Computed values

| formula | space group | case | theory | remark | result |
|---|---|---|---|---|---|
| w-AlN | - | (H$_\text{i}$–Mg$_\text{Al}$) defect complex, charge -1, spin 1/2, about Cs symmetry, nucleus: Al with 4 N at 1.87 to 1.90 Å, 4.0 Å from the atom with the most spin | hybrid DFT (HSE06) | this charge is never the stable one | quadrupole coupling constant C$_Q$(²⁷Al) 1.96 MHz; asymmetry parameter η 0.49; spin density integrated over the atom's Voronoi cell 0.010 electrons; PAW-sphere s spin population of the atom 0.003 electrons; N$_p$↑ − N$_p$↓ in the atom's PAW sphere 0.005 electrons; d contribution to the site's PAW-sphere spin magnetisation 0.001 electrons |
| α-Al2O3 | R-3c | Ru on Al's site, charge 0, spin 1/2, about C3 symmetry, nucleus: Al with 6 O at 1.85 to 1.97 Å, 2.81 Å from the atom with the most spin, mean of 3 alike | r2SCAN on HSE06 geometries | - | quadrupole coupling constant C$_Q$(²⁷Al) -1.57 MHz; spin density integrated over the atom's Voronoi cell 0.001 electrons |